Calculated properties

4H-SiC, $\mathrm{Si_{C}}$–$\mathrm{F_{i}}$ complex, 4H polytype, charge 0, spin 1/2, on the hexagonal site of C, about Cs symmetry, nucleus: F with 4 Si at 1.90 to 2.07 Å, part of the defect, 1.9 Å from the atom with the most spin | DD-PBE0 on HSE06 geometries (remark: this charge is never the stable one) | a$_{iso}$(¹⁹F) 317 MHz | anisotropic ¹⁹F hyperfine constant b (A∥ = a + 2b) 140 MHz | spin-up minus spin-down electron count in the atom's Voronoi cell 0.072 electrons
α-Al$_2$O$_3$ (R-3c), $\mathrm{F_{O}}$–$\mathrm{La_{Al}}$ complex, charge 0, spin 1/2, about C1 symmetry, nucleus: F with 1 Al at 1.75 Å and 1 La at 2.22 Å, part of the defect, 2.72 Å from the atom with the most spin | DFT-HSE06 (remark: this charge is never the stable one; in a test radical the isotropic part was over 25% off the all-electron value) | a$_{iso}$(¹⁹F) 588 MHz | anisotropic ¹⁹F hyperfine constant b (A∥ = a + 2b) 107 MHz
β-Ga2O3 (C2/m), Be on Ga's site next to F on O's site, charge +1, spin 1/2, on the Ga site with 4 O at a mean 1.84 Å and the O site with 3 Ga at a mean 1.91 Å, about C1 symmetry, nucleus: F with 1 Be at 1.71 Å, part of the defect, 2.63 Å from the atom with the most spin | r2SCAN on HSE06 geometries (remark: in a test radical the isotropic part was over 25% off the all-electron value) | a$_{iso}$(¹⁹F) 6.40 MHz | anisotropic ¹⁹F hyperfine constant b (A∥ = a + 2b) 18.0 MHz